compound; case; theory; remark; substitution energy (W taken from solid W, Si returned to solid Si) [eV]; segregation energy (from the like site 5.1 Å deep, negative if this site is favored) [eV]
W in place of one Si atom 3.1 Å below the Si-terminated PtSi(011) surface; axes b < a < c, W relaxes off the site; r2SCAN+rVV10 on rescaled rev-vdW-DF2 geometries; "the same calculation in rev-vdW-DF2 missed its lab check on pure metals; a host atom moved far off its site"; 3.18; -0.64